Within GGA-PBEsol, AgIn2Ni (No. 10) is found to have a mean density of states in a window of roughly ±0.4 eV centred on EF of 0.385 states/eV per atom.